First-principles data

DFT-HSE06 run on tetragonal Mo4IrRhCu2 (space group P4/mmm, no. 123), -4.5% equibiaxial strain in (001), other strain components zero finished: energy relative to the unstrained cell = 124.5 meV/atom, mean in-plane stress, positive in tension = -36.02 GPa
MS-B86bl run on tetragonal Hf3Pb2 (space group P4/mbm, no. 127) finished: volume = 22.9 Å³/atom